{"formula": "Mg at the coincidence interface of Mo(110) with Ti(0001)", "case": "one solute atom per 1.05 nm², matched at 15:14 surface cells, rotated by 0.4°, Ti strained by 1.4% and -0.6%", "xc": "RPBE", "remark": "not checked against measurements; an idealized interface, with no sites tried inside the Ti; the partner has distorted; a lower, rearranged form isn't counted", "minimum segregation energy over all sites, relative to a substitutional site in bulk Mo (negative if bound) [eV]": 0.05}
{"formula": "hexagonal La2O3", "case": "complex formed by a native O interstitial and a Ge-on-La substitution, in its lowest form at each charge", "xc": "r²SCAN", "remark": "the supercell may bias an open shell's anisotropy; not checked against measurements", "minimum principal component of the elastic dipole tensor, charge state +2, Fermi level at the valence band maximum (positive for expansion) [eV]": -7.0, "elastic dipole P_mid (intermediate eigenvalue, positive for outward expansion of the crystal), charge +2, E_F = VBM [eV]": -0.9, "P_max(q = +2, E_F = E_VBM), largest eigenvalue of the elastic dipole tensor (positive = expansion) [eV]": 12.2}
{"formula": "surface reaction Rh(CH2CHCH2)(CO)2(ads) → Rh(CO)2(ads) + CH2CHCH2(ads) on Al/Rh-terminated RhAl(110) with preadsorbed Rh at a coverage of 15.8 nm⁻²", "case": "1.01 nm² cell", "xc": "harmonic transition-state theory on r²SCAN+rVV10//rev-vdW-DF2", "remark": "the same calculation in rev-vdW-DF2 missed its lab check on clean surfaces' barriers; it may split as it lands; the saddle is mainly another motion than the bond's breaking; may be too fast, as any rise to the separated fragments isn't counted", "log10 of the rate constant of the forward reaction in s⁻¹ at 200 °C": -1.0, "log10 of the rate constant of the forward reaction in s⁻¹ at 300 °C": 1.3, "log10 of the rate constant of the forward reaction in s⁻¹ at 400 °C": 3.0}
{"formula": "the reaction CH3OH* + F* → CH3O* + HF* on Rh(111) precovered with 9.9 F per nm²", "case": "1.01 nm² cell", "xc": "harmonic transition-state theory on rev-vdW-DF2", "remark": "this method missed its lab check on clean surfaces' barriers; an adsorbed state may be short-lived", "log10 of the backward rate constant in site⁻¹ s⁻¹ at 300 °C and unit coverages": 3.3}
{"formula": "4H-SiC", "sg": "P63mc", "case": "Mg on Si's site next to interstitial C, on the quasi-cubic site of Si, net spin 0 μB at charge +2 and 1 μB at charge +1, in a metastable form at charge +1", "xc": "r²SCAN", "remark": "the same atoms are lower as another defect; such energies were too low in their lab check", "vertical emission energy for radiative electron capture at charge state +2 [eV]": 1.54, "E_abs for electron photoemission to the conduction band from q = +1 (vertical) [eV]": 2.45, "vertical emission energy for radiative hole capture at charge state +1 [eV]": 0.16, "optical ionization energy (vertical) for hole detrapping from charge +2 [eV]": 1.07}
{"formula": "Pd2Si", "sg": "P-62m", "case": "dissolved Na, rich limits set by the pure elements or spontaneous vacancies, ignoring other compounds", "xc": "RPBE on r²SCAN geometries", "remark": "not checked against measurements", "equilibrium E_a for interstitial diffusion from the ground-state site, Pd-rich [eV]": 3.70, "equilibrium E_a for interstitial diffusion from the ground-state site, Si-rich [eV]": 3.46}
{"formula": "α-cristobalite SiO2(101) with 4.9 single silanols per nm²", "case": "band of the Si-O stretch of OH bonded to Si (mixed with the motion of the slab's own bonds; the higher in wavenumber of 2 such; 2 modes per cell) at the reacting site after the step O-HfCl3* + H2O → O-HfCl2(OH)* + HCl (earlier: HfCl4 binds at O-H and loses Cl as HCl), 1.6 nm² cell", "xc": "r²SCAN+rVV10", "remark": "not checked against measurements; the product may have lower forms", "infrared intensity I_⊥ (per cell, field perpendicular to the surface plane) [km/mol]": 5.8}
{"formula": "initially bare α-MoO3(010), after replacing 5.4 O per nm² by S", "case": "1.29 nm² cell", "xc": "r²SCAN+rVV10", "remark": "the slab may be too thin", "valence-band maximum (VBM) of the upper half-slab on the absolute vacuum scale [eV]": -7.46, "conduction band minimum of the slab's upper half relative to vacuum [eV]": -5.48}
{"formula": "aqueous [CrI(H2O)5]²⁺", "case": "octahedral, quartet", "xc": "B3LYP-D4/C-PCM with no outer waters", "internuclear distance of the Cr–I bond [angstrom]": 2.688, "distance from Cr to the nearest coordinated water oxygen [angstrom]": 2.005, "longest Cr–water bond distance [angstrom]": 2.048}
{"formula": "hydroxylated wz-ZnO(0001) (5.6 μ-OH nm⁻²)", "case": "Sn atom (in Br3Sn; bonded to 3 Br, and to 2 O of the surface) of the adsorbed product of the step O-H* + SnBr4 → O-SnBr3* + HBr, coverage 0.92 per nm²", "xc": "HSE06 ΔSCF on r²SCAN+rVV10 geometries", "remark": "not checked against measurements; the slab has an unscreened polarization field; the product may have lower forms; less sure, as electrons probably drifted into a level that the hole pulls down", "ΔE_B(Sn 3d5/2) relative to Sn bound to 4 Br in SnBr4(g) [eV]": -4.19}
{"formula": "ordinary bond between two As atoms in the near-interface region of Al2O3 on (001)-oriented, As-terminated GaAs", "case": "1.0 Å into the GaAs from interface 1, the upper As-terminated (001) face of GaAs against Al2O3, total charge 0, reaction: among the atoms of As-As + HF, a step that breaks As-H and forms As-H", "xc": "r²SCAN+rVV10", "remark": "one path at one site in one model; not checked against measurements", "ΔE_IS vs. neutral site + HF(g) [eV]": -2.29, "final-state energy on the reaction path, measured from the unreacted neutral site and isolated HF [eV]": -1.69}
{"formula": "adsorbate-free Ta(110) surface", "case": "ordered monolayer of the phosphonic acid C2H7O3P (R-PO(OH)2 → RPO3H* + ½ H2, R = ethyl), 4.35 molecules per nm², 1 per cell", "xc": "optB88-vdW on rev-vdW-DF2 geometries", "remark": "this kind of calculation missed its lab check; such changes were mostly too negative; noisy by about 0.05 eV", "work function change upon coating [eV]": -2.53}